{"formula": "Ti3RhC", "sg": "Cmcm, no. 63", "xc": "DFT-r2SCAN", "field gradient Vzz (Rh) [×10²¹ V/m²]": -0.84, "field gradient's asymmetry (Rh)": 0.50, "field gradient Vzz (C) [×10²¹ V/m²]": -0.05, "field gradient's asymmetry (C)": 0.29}